dried amorphous SiO2, with strained, exposed Si and 1.4 free OH per nm², C atom (bonded to 2 H and 2 C) of intact adsorbed Si(nPr)(OMe)3, coverage 0.69 per nm²; r2SCAN on r2SCAN+rVV10 geometries (remark: one small patch, and a learned potential made the glass; the surface is metastable, as it has a lower form); initial-state Bader charge of C (no core hole) 0.07 e; final-state Bader charge of C, including the core-hole charge -1.03 e; increase in the adsorbate's Bader electron population with the core hole (an overestimate of the charge transfer) 0.07
free-standing (100) slab of antipolar orthorhombic (Pbca) ZrO2 with 6 cation layers, indexed using lattice parameters 10.1, 5.3 and 5.1 Å, applied biaxial strain of +3%, nothing adsorbed; r2SCAN+rVV10 (remark: not checked against measurements; it may have no barrier to the lower form; only metastable); mean effective coordination number CN_eff for cation plane 1 from the top surface and its counterpart from the bottom surface 5.1; mean effective coordination number CN_eff for cation plane 2 from the top surface and its counterpart from the bottom surface 6.7; mean effective coordination number CN_eff for cation plane 3 from the top surface and its counterpart from the bottom surface 6.8
amorphous Al2O3 film surface with an areal OH density of 7.2/nm², MoOCl4 adsorbed on a full inhibitor layer of acetylacetone (enol) (bound by Hacac + OH* → C5H7O2* + H2O; 3.6 per nm²), supercell area of 1.11 nm²; optB88-vdW//r2SCAN+rVV10 (remark: not checked against measurements; one patch of a glass that a learned potential made; the adsorbed precursor is ionized, so this holds only at about one per cell; the slab has a lower form); molecular E_ads, negative for exothermic adsorption -1.06 eV
gas-phase dissociative electron attachment e⁻ + GaMe(NCO) → Ga(NCO) + CH3⁻; CCSD(T)//ωB97X-D3(BJ) (remark: not checked against measurements); 0 K thermochemical threshold energy 0.83 eV
Ta cluster with 4 atoms on Mo(110), without surface reaction; r2SCAN+rVV10 (remark: this method missed its lab check); energy of the heaped or upright form less the flat-lying form 3.01 eV
otherwise H-covered Si(001)-2×1, reaction SiF4(g) → SiF3* + F* (dissociative adsorption) at the two atoms of one dimer (bare Si and bare Si), 2.36 nm² cell; transition-state theory on HSE06-D3(BJ)//r2SCAN+rVV10 (remark: r2SCAN+rVV10 missed its lab check on barriers); log10(k/s⁻¹) from the adsorbed state at 800 °C 10.4
bare Rh(111), C atom (bonded to H, 2 C and Ru, and to Rh of the surface) of intact adsorbed Ru(EtCp)2, coverage 1.01 per nm²; PBEsol ΔSCF on r2SCAN+rVV10 geometries (remark: not checked against measurements; partly dissociated, with a bond stretched by over 18%); ΔE_B(C 1s) after adding the work function Φ of the adsorbate-free surface, relative to C bound to H, 2 C and Ru in gaseous (EtCp)2Ru (1.43, 1.43 and 2.18 Å from its non-H neighbors) -0.08 eV
amorphous InGaZnO_x (In/Ga/Zn molar ratio 2/1/1), O atom (neighbours Zn at 1.86 Å (which has 3 O), In at 2.21 Å (6 O), In at 2.22 Å (5 O), In at 2.29 Å (5 O); 2.74 Å from the defect) at an O vacancy (charge +1; the missing O was bonded to 3 In and 1 Zn; nearest metals In at 2.0 Å, Zn at 2.1 Å, In at 2.3 Å, In at 2.3 Å and In at 3.7 Å); LAK on r2SCAN geometries (remark: a learned potential made the glass; it may ionize in a larger cell; this form is never the stable one in HSE06); integrated s spin density within the atom's PAW sphere 0.008 electrons; p-orbital spin population in the atom's PAW sphere 0.051 electrons
amorphous InGaZnO4 with a low mass density of 5.24 g cm⁻³, Ga atom (bonded to 4 O; 3.88 Å from the defect) at an O vacancy (charge 0; the missing O was bonded to 2 Ga and 1 Zn; nearest metals Ga at 1.7 Å, Ga at 1.8 Å, Zn at 1.9 Å, Zn at 2.9 Å and Zn at 3.6 Å); HSE06 on r2SCAN geometries (remark: such values missed their lab check; a learned potential made the glass); ⁷¹Ga quadrupolar coupling constant C_Q -7.9 MHz
ordered Hf0.5Zr0.5O2 in Pc, hafnium vacancy defect (Vac_Hf), polar orthorhombic phase, Hf and Zr in alternate (001) planes, charge -1, spin 1/2, about C1 symmetry, nucleus: Zr with 7 O at 2.02 to 2.42 Å, 2.42 Å from the atom with the most spin; HSE06 (remark: the state is in doubt); C_Q(⁹¹Zr) -53.9 MHz; electric field gradient asymmetry parameter 0.32; atomic spin population (Voronoi partitioning) 0.001 electrons; p-orbital spin population in the atom's PAW sphere 0.001 electrons; integrated d spin density inside the atomic PAW sphere -0.001 electrons
gas-phase dissociative electron attachment e⁻ + SnMe2Et → SnMe2⁻ + C2H5; B2GP-PLYP-D3(BJ)//ωB97X-D3(BJ) (remark: not checked against measurements); 0 K thermochemical threshold energy 0.71 eV
an isolated pair of neutral As and Sr atoms, lowest electronic state found; scalar-relativistic r2SCAN; relative energy E_rel of the second-lowest vs. the lowest electronic configuration found at 1.2 Å 0.38 eV; relative energy E_rel of the second-lowest vs. the lowest electronic configuration found at 1.3 Å 0.81 eV; relative energy E_rel of the second-lowest vs. the lowest electronic configuration found at 2.2 Å 0.58 eV; relative energy E_rel of the second-lowest vs. the lowest electronic configuration found at 2.4 Å 0.04 eV
hexafluorobutadiene adsorbed on bare rutile TiO2(110), coverage 0.87 per nm², intact; r2SCAN+rVV10 (remark: the gap nearly closes, so it's sensitive to the cell and method); net Bader charge of the adsorbate 1.02 e; change in vacuum level on adsorption -0.04 eV
rutile TiO2 with 2 Sc for Ti and 1 O vacancy in 8 formula units, lowest arrangement found, (101) film clamped to the lattice of MoO2, space group P1; r2SCAN+rVV10 (remark: not checked against measurements); strain energy relative to the unstrained cell 38.5 meV per formula unit; in-plane stress (σ_xx + σ_yy)/2 (tensile positive) 6.2 GPa; film in-plane strain set through the basal cell parameter (positive in tension) 4.55 %; imposed in-plane lattice strain via the c-axis length (+ = tensile) -8.97 %
the gas-phase reaction Hf(NMe2)4 → Hf(NMe2)3 + NMe2; PBE0-D3(BJ); length of the Hf-N bond to the dissociating ligand before dissociation 2.037 angstrom; total Wiberg-Mayer bond index to the leaving ligand 0.95; relaxed force constant of the bond that breaks 295 N/m; Bader fragment charge of the leaving ligand before dissociation -0.61 e; D_e (frozen fragment geometries) 405 kJ/mol
chlorinated monoclinic HfO2(-111), with 2.3 terminal Cl and 6.9 bridging Cl per nm², recoil ejection of Cl from the surface, single trajectory, Cl bonded to 2 Hf atoms of the slab and 0.69 Å lower than the highest atom, given 6.276 eV of kinetic energy along the outward normal, 1.31 nm² supercell, T = 0 K; r2SCAN molecular dynamics; change in potential energy ΔU at t = 9.17 fs 0.78 eV; change in potential energy ΔU at t = 19.6 fs 2.03 eV; change in potential energy ΔU at t = 29.52 fs 2.93 eV; change in potential energy ΔU at t = 43.26 fs 3.74 eV; change in potential energy ΔU at t = 59.35 fs 4.33 eV; change in potential energy ΔU at t = 77.29 fs 4.71 eV